Computed values

formula  symmetry  theory  electron-phonon coupling strength
Al2NbTi3  P-3m1  linear response in PBEsol  0.65
L11 CuNi  R-3m  linear response in PBEsol  0.11